{"compound": "(111)-oriented polar orthorhombic Hf0.5Zr0.5O2 (space group Pca2_1) between short-circuited (0001)-oriented ruthenium electrodes", "system": "6 cation planes thick, ordered alloy, hcp Ru strained to fit the film, abrupt single-domain model, polarization counted from cubic fluorite, with Nb in place of the metal of the electrode's first plane at its top interface, polarized away from the top interface, at the interface that the polarization points toward", "method": "r²SCAN+rVV10", "remark": "not checked against measurements", "N_contacts/A for Hf(film)–Ru(electrode) [per nm²]": 13.3, "smallest interatomic separation between film-side Hf and electrode-side Ru [angstrom]": 2.93, "average length of interfacial contacts between Hf atoms of the film and Ru atoms of the electrode [angstrom]": 3.24}